We ran DFT-r2SCAN on Ca2BiZrO6 [R3, no. 146] and found that its calcium phonon band centre is 222 1/cm, its bismuth phonon band centre is 125 1/cm, its zirconium phonon band centre is 214 1/cm and its oxygen phonon band centre is 356 1/cm.